Task: estimate the r²SCAN+D3(BJ) result for F at the O position (4-fold site) in o-hafnium oxide (Pca21, #29) (substituted fraction x = 1/16).
Answer: ΔE_sub 2.43 eV

Task: estimate the PBEsol result for I substituting for Se (next to 1 Cd and 3 Mg) in MgCdZnSe3 (P3m1) (1 in 12).
Answer: ΔE_sub 1.42 eV